Computed values

vacancy-compensated Mg-doped Pca2₁ Hf₀.₅Zr₀.₅O₂, Mg on 3.12% of cation sites and vacancies on 1.56% of O sites, coherently strained (001) film, -1% biaxial, disorder represented by one Zr₁₆Hf₁₅MgO₆₃ quasirandom cell, single ferroelectric domain, 1-axis long, 3-axis parallel to the fluorite-referenced polarization / r²SCAN+rVV10 (remark: not checked against measurements) / effective thin-film piezoelectric coefficient d33,f (substrate-clamped, along the surface normal) -2.47 pm/V
bare Si(100), with buckled dimers (p(2×2)) versus methylated amorphous SiO2 (a model of SiOCH), with 2.8 Si-CH3 and 1.4 OH per nm², initial uptake of BCl3 with no inhibitor, precursor gas at 10 Pa / transition-state theory on optB88-vdW//r²SCAN+rVV10 (no better than guessing on published processes) (remark: r2SCAN+rVV10 missed its lab check on sticking probabilities; first steps on ideal surfaces, not a film's selectivity; one patch of a glass that a learned potential made; the slab may have a lower form; this approach missed its lab check on selectivity; uptake on bare Si may be too high) / log10 of the ratio of the uptake rate on bare Si to that on SiOCH at 400 °C 4.2
the reaction CHCF* → CCF* + H* on Ir(111) / optB88-vdW//rev-vdW-DF2 (remark: the same calculation in rev-vdW-DF2 missed its lab check) / reaction barrier measured from the adsorbed reactant 1.57 eV / apparent activation energy relative to the gas-phase reactant -2.02 eV
Si-terminated (0001) surface of 4H-SiC with one hydrogen atom adsorbed on each terminal Si, surface Si atom (bonded to 3 C, and to Hf of the adsorbate; 0.2 Å above the adsorbate-free surface's top heavy atom) beside the adsorbed product of the step Si-H* + Hf(NMe2)4 → Si-Hf(NMe2)3* + HNMe2, adsorption density 1.02 nm⁻² / r²SCAN on r²SCAN+rVV10 geometries (remark: the product may have lower forms) / Bader effective charge of silicon in the ground state 1.54 e / q_Bader(Si) with the core hole (hole charge included) 0.81 e